First-principles data

Formula; Symmetry; Method; Result
In3Sb2As; P3m1; DFT-r2SCAN; B0 47 GPa
CoPt2PdSi4; Pm; DFT-PBEsol; computed Eg 0.0 eV